r2SCAN+rVV10 predicts that HfGe11S24 (No. 3) has a net magnetic moment of 0.00 μB per atom.
DFT-PBEsol gives Sc2ON (No. 141) a volume of 10.9 Å³ per atom.
r2SCAN+rVV10 predicts that CsBaMgF5 (No. 129) has a mean surface energy of the equilibrium shape of 0.36 J/m², a share of the equilibrium shape on its main form of face of 57 %, a flatness of the equilibrium shape of 2.85, an elongation of the equilibrium shape of 1, a sphericity of the equilibrium shape of 0.76 and a formation energy of a 5 nm particle of -3.750 eV per atom.
DFT (r2SCAN) predicts that the (20-21) face of La3Mg3Ni2Zn (No. 189) (non-spin-polarized) has a surface energy of 0.92 J/m².
r2SCAN+rVV10 predicts that NbSe3Br (C2/m) has a volume of 26.8 Å³ per atom.
DFT (r2SCAN) gives the (001) face of TiCdAl2As4 (No. 82) (remark: may be polar) a surface energy of 0.89 J/m².
DFT (r2SCAN) predicts that Ca3B2N4 (Cmce) has a shear modulus of 48 GPa and a Young's modulus of 123 GPa.
DFT (r2SCAN) gives Na2V2As2O (I4/mmm) (face: (0 0 1)) a share of the equilibrium shape on {001} of 60 %.
r2SCAN+rVV10 gives Ca2LaAgAsBr5 (No. 164) a volume of 30.7 Å³ per atom.
DFT (r2SCAN) gives Ag5Sb (No. 59) a net magnetic moment of 0.00 μB per atom.
HSE06, as a correction to r2SCAN gives the (100) face of LiBa2Mg2Al5N8 (No. 2) (remark: about 1.7 eV more on a face of like energy) an electron affinity by HSE06 of -0.96 eV and an ionisation energy by HSE06 at the most stable face of 2.64 eV.
r2SCAN+rVV10 predicts that the (011) face of Cs8Pb7HgBr24 (No. 2) has a surface energy of 0.23 J/m².